Computed values

crystal & functional & remark & RA [fΩ m²] & mean reflection coefficient for electrons arriving from the (110) grain [%] & mean reflection coefficient for electrons arriving from the (114) grain [%] & G/A (Landauer) [×10¹⁵ S/m²] \\
\hline
bcc-W ATGB Σ3 (110)/(114) (tilt axis [1-10]) & r2SCAN + Landauer transport & this method missed its lab check & 1.61 & 55.6 & 59.2 & 0.3555 \\